First-principles data

When orthorhombic GeLuNO2 (space group Imma) is calculated with mBJ, the effective mass of electrons is 0.72 m₀. When rhombohedral C5P4 (space group R3c) is calculated with rVV10, the effective mass of electrons is 1.90 m₀. We ran r2SCAN on AlNbO4 (space group I-4m2) (remark: doubtful) and found that its effective mass of electrons is 0.57 m₀. We ran mBEEF on monoclinic BiCsKScTe4 (space group P2/m) (remark: doubtful) and found that its effective mass of electrons is 0.25 m₀. We ran optB88-vdW on triclinic GaLuSSe2TeZn (space group P1) (remark: doubtful) and found that its effective mass of electrons is 0.55 m₀. We ran PBEsol on orthorhombic Bi2Li9Sb (space group Immm) (remark: doubtful) and found that its effective mass of electrons is 0.36 m₀. We ran PBEsol on tetragonal AgNbO4Rb2 (space group I-42m) and found that its effective mass of electrons is 0.58 m₀. When rhombohedral BiCaO6SbTi (space group R3) is calculated with r²SCAN+D3(BJ)-ATM, the effective mass of electrons is 1.86 m₀. When YCd2AsO6 (space group R3) is calculated with r2SCAN, the effective mass of electrons is 0.30 m₀. We ran r2SCAN on trigonal Cd6SSe7Zn2 (space group P3m1) and found that its effective mass of electrons is 0.11 m₀. We ran TASK on tetragonal AgCuO4S (space group I-4) and found that its effective mass of electrons is 0.58 m₀. We ran GLLB-SC on monoclinic Ge3SSeTe (space group Cm) and found that its effective mass of electrons is 0.19 m₀. When hexagonal CsIrTe2 (space group P63/mmc) is calculated with SOGGA11, the effective mass of electrons is 0.27 m₀. We ran PBEsol on AuZrAsO5 (space group C2/c) and found that its effective mass of electrons is 0.73 m₀. We ran PBEsol on triclinic Cd2GeO10Si3 (space group P-1) and found that its effective mass of electrons is 0.34 m₀. When monoclinic CdGe2I6 (space group C2/m) is calculated with vdW-DF-C09, the effective mass of electrons is 0.34 m₀. We ran r²SCAN+rVV10 on triclinic As2B4InPSb2 (space group P1) (remark: doubtful) and found that its effective mass of electrons is 0.38 m₀. When BaMgSbH (space group P3m1) is calculated with r2SCAN, the effective mass of electrons is 0.34 m₀. When SrAu2SiS3Se (space group P1) is calculated with LDA, the effective mass of electrons is 0.28 m₀. When tetragonal Mg4RbSb3 (space group P4/mmm) is calculated with optB86b-vdW, the effective mass of electrons is 0.37 m₀. We ran PBEsol on triclinic Ge3Mg4N8Si (space group P1) and found that its effective mass of electrons is 0.27 m₀. We ran HISS on triclinic CsO4Se (space group P-1) and found that its effective mass of electrons is 0.84 m₀. When monoclinic In2SSe2 (space group Cm) is calculated with rev-vdW-DF2, the effective mass of electrons is 0.09 m₀. We ran r2SCAN on monoclinic AlGe2O7Sc (space group C2) and found that its effective mass of electrons is 0.44 m₀.